Computed values

SnBr₂ [Pnma, #62], neutral bromine self-interstitial, 24-atom cell, Sn-rich | DFT (LDA) (remark: doubtful: it includes the strain energy of another functional's geometry) | formation energy 1.98 eV